With PBEsol+DMFT, we obtain for tetragonal Ag₄MoTe₄ (I-42m) a maximum long-time d-shell magnetic moment in the paramagnetic phase of 1.721 μ_B and a max. d-shell μ_inst of 2.373 μ_B.